r²SCAN+D4 gives Rh2O3(II)-type Al2O3 a max. Γ phonon freq. (computed cell) of 821.7 cm-1.
DD-RSH-CAM gives LuTaO4 (P2/c, no. 13) (+2.4% uniaxial strain parallel to [010]) a calculated minimum vertical band gap of 7.422 eV.
mTASK gives K3InI4 (I4/mmm) (+1% uniaxial strain along [100]) a calculated E_gap of 3.81 eV.
PBEsol+DMFT predicts that FeMn4 (I4/m) (on the lattice of FeNi4) has a maximum long-time d-shell magnetic moment in the paramagnetic phase of 0.719 Bohr magnetons, a largest unscreened (instantaneous) d-shell local moment of 2.160 Bohr magnetons and a m*/m_band of 1.885.
LDA predicts that Au2Sb (P6_3/mmc, no. 194) has a V/N of 20.8 A^3/atom.
vdW-DF3-opt1 gives MgHfIrAl (F-43m, no. 216) a V/N of 16.2 A^3/atom.
rVV10 gives BiSb3P4S4 (P1, no. 1) a lowest ω_opt(Γ) (< 0 if imaginary) of 34.81 cm-1.
r²SCAN gives Pb4Cd2Se5Te (P-3m1, no. 164) a hole effective mass mh* harmonically averaged over directions of 0.236 m_0.